Calculated properties

transition-state theory on r2SCAN+rVV10 run on a-HfO2 with a surface OH coverage of 6.7 per nm², tetrakis(dimethylamido)hafnium adsorbed on a full inhibitor layer of hexafluoroacetylacetone (enol) (bound by Hhfac + OH* → C5HO2F6* + H2O; 2.5 per nm²), 1.19 nm² cell, gas at 10 Pa (remark: not checked against measurements; one patch of a glass that a learned potential made; with estimated vibrations) finished: log10(equilibrium coverage) of the molecularly adsorbed species at 250 °C, as a fraction of sites and with reactions neglected = -9.6
transition-state theory on HSE06-D3(BJ)//r2SCAN+rVV10 run on Cu2O(100) with bridging OH at an areal density of 5.6/nm², standing in for copper's native oxide, HfCl4 adsorbed on a full inhibitor layer of acetylacetone (enol) (bound by Hacac + OH* → C5H7O2* + H2O; 2.8 per nm²), 1.43 nm² cell, gas at 10 Pa (remark: not checked against measurements; with estimated vibrations) finished: log10(equilibrium coverage) of the molecularly adsorbed species at 250 °C, as a fraction of sites and with reactions neglected = -9.2
transition-state theory on rev-vdW-DF2//r2SCAN+rVV10 run on clean copper (111) surface, tricarbonyl(trimethylenemethane)ruthenium adsorbed on a full inhibitor layer of acetylacetone (enol) (bound by Hacac → C5H7O2* + ½ H2; 2.7 per nm²), 1.48 nm² cell, gas at 10 Pa (remark: not checked against measurements; it binds more strongly between the inhibitors; rates may be too high at low temperature; with estimated vibrations) finished: log10(equilibrium coverage) of the molecularly adsorbed species at 250 °C, as a fraction of sites and with reactions neglected = -11.5
transition-state theory on optB88-vdW//r2SCAN+rVV10 run on amorphous SiO2 with 4.1 OH per nm², WCl5 adsorbed on a full inhibitor layer of bis(dimethylamino)dimethylsilane (bound by SiMe2(NMe2)2 + H* → SiC4H12N* + C2H7N; 2.1 per nm²), less one molecule per cell,, 1.45 nm² cell, gas at 10 Pa (remark: not checked against measurements; a better pose may have been missed; one patch of a glass that a learned potential made; the reference layer relaxed to a lower form; the slab has a lower form; with estimated vibrations) finished: log10(equilibrium coverage) of the molecularly adsorbed species at 400 °C, as a fraction of sites and with reactions neglected = -6.6